ordered Si0.5Sn0.5 (Imm2), point defect Va_{Si}^× (site 4 of 5), 30-atom cell, Sn-rich / DFT (r2SCAN) (remark: doubtful) / formation energy: 1.97 eV
BaCaCuO3(100) surface (C2/m), 18.6 Å film / DFT (r2SCAN) / surface energy: 0.61 J/m2
Au2AgSn4 (R-3m), (10-11) surface, 11.6 Å film / r2SCAN-L (remark: doubtful: it includes the strain energy of another functional's geometry) / surface energy: 0.45 J/m2
URuB4 (Cmmm) / WC / density of states within about 0.4 eV of the Fermi level: 0.953 states/eV per atom
V3Sn (P4/mmm), Pb substituting for Sn, 1 in 8 / r2SCAN+SOC / density of states within about 0.4 eV of the Fermi level: 0.872 states/eV per atom
Tl2HgSiTe4(001) surface (I-42m), 17.5 Å film / HISS / computed band gap: 0.00 eV
CaV2O5 (Cmcm) / hybrid DFT (HSE06) / computed band gap: 3.40 eV
ordered In0.4Ga0.6As0.4Sb0.6(100) surface (Imm2), 8.6 Å film / hybrid DFT (HSE06) (remark: doubtful: it includes the strain energy of another functional's geometry) / surface energy: 0.48 J/m2
Co3Pd5 (P4/mmm), point defect Ir_{Co} (site 2 of 2), 16.7% Ir / DFT (LDA) / density of states within about 0.4 eV of the Fermi level: 1.255 states/eV per atom / spin polarisation near the Fermi level: -49.11 % / net spin moment of the cell: 13.09 μB / largest spin moment on one atom: 1.956 μB
L21 TiPd2Al(110) surface, 19.7 Å film / r2SCAN+SOC / work function: 4.30 eV
1T-TiTe2 (P-3m1) / r2SCAN-L / density of states within about 0.4 eV of the Fermi level: 0.513 states/eV per atom
Ni2Al9 (P2_1/c), point defect Hg_{Al} (site 5 of 5), 1 in 36 / hybrid DFT (HSE06) / substitution energy: 0.74 eV
Sr2PtPd3 (R-3m), point defect Ga_{Pt}, 1 in 4 / hybrid DFT (HSE06) / density of states within about 0.4 eV of the Fermi level: 0.341 states/eV per atom
Al2SmZn2 (I4/mmm), neutral antisite Al on the Sm sublattice, 25 atoms/cell / hybrid DFT (HSE06) (remark: not the ground state) / density of states within about 0.4 eV of the Fermi level: 0.472 states/eV per atom / spin polarisation near the Fermi level: 34.28 % / net spin moment of the cell: 22.93 μB / largest spin moment on one atom: 5.613 μB
Ta5Rh(010) surface (Cmmm), 20.3 Å film / DFT (r2SCAN) / density of states within about 0.2 eV of the Fermi level: 0.817 states/eV per atom
Hf2Mn3Ge (P6_3/mmc) / SevenNet-0 (machine-learned potential) (remark: without LO-TO splitting) / highest zone-center phonon frequency: 290 cm-1